Simulation summary

crystal & symmetry & theory & result \\
\hline
hexagonal LaZnSn & P6$_3$/mmc & r²SCAN & states at the Fermi level 0.15 per eV per atom \\
triclinic Ni$_3$(AsO$_4$)$_2$ & P$\bar{1}$ & r2SCAN+U & electron mass (at 19° from [1−1−1]) 0.41 m_e; electron mass (at 22° from [11−1]) 0.42 m_e; electron mass (at 16° from [1−11]) 0.43 m_e \\
monoclinic TaV$_2$Mo$_8$ & C2/m & r²SCAN & electrons per atom (filled shells, Ta 5d) 3.9; band centre from the Fermi level (filled shells, Ta 5d) -2.44 eV; electrons per atom (filled shells, V 3d) 3.8; band centre from the Fermi level (filled shells, V 3d) -1.70 eV; electrons per atom (filled shells, Mo 4d) 5.2; band centre from the Fermi level (filled shells, Mo 4d) -2.64 eV \\
trigonal Ba$_3$ZnPu$_2$O$_9$ & P$\bar{3}$m1 & r2SCAN+U & field gradient Vzz (Zn) 0.102 ×10²¹ V/m²; field gradient's asymmetry (Zn) 0.00; quadrupole coupling size (Zn) 0.302 MHz; highest NQR line (Zn) 0.091 MHz \\
monoclinic Rb$_2$LaNdS$_4$ & P2/m & r2SCAN+rVV10 & nearest neighbours (Nd–S) 2.87 Å; nearest neighbours (La–S) 2.90 Å; nearest neighbours (Rb–S) 3.33 Å \\
tetragonal AgCmSe$_2$ & P$\bar{4}$2$_1$m & r2SCAN+rVV10 & band centre from the valence band top (filled shells, Se 4p) -2.57 eV \\
monoclinic K$_3$Ba$_2$NpO$_6$ & C2/m & HSE & calculated least direct gap 3.16 eV \\
RaCdP2O7 & P-1 & r²SCAN & electrons per atom (filled shells, Cd 4d) 9.9; band centre from the valence band top (filled shells, Cd 4d) -5.95 eV; electrons per atom (filled shells, P 3p) 1.1; band centre from the valence band top (filled shells, P 3p) -4.98 eV; electrons per atom (filled shells, O 2p) 5.1; band centre from the valence band top (filled shells, O 2p) -2.58 eV \\
monoclinic Ca$_2$ZnP$_2$ & P2$_1$/c & r2SCAN shifted to the HSE06 gap & refractive index at 589 nm (at 28° from c) 3.31; refractive index at 589 nm (at 32° from a) 3.36; refractive index at 589 nm (along b) 3.41 \\
triclinic BaCa$_2$CuF$_8$ & P$\bar{1}$ & HSE & calculated band gap 5.5 eV \\
hexagonal Mg$_2$RhGa$_3$ & P6$_3$/mmc & r²SCAN & interband ε2 (3 eV) 17; interband ε2 (5 eV) 9.6 \\
Zr3Co2Si4 & C2/m & r²SCAN & elastic constant (C44) 106 GPa; elastic constant (C55) 90.8 GPa; elastic constant (C66) 130 GPa; elastic constant (C15) -2.2 GPa; elastic constant (C25) 11.3 GPa; elastic constant (C35) -21.2 GPa \\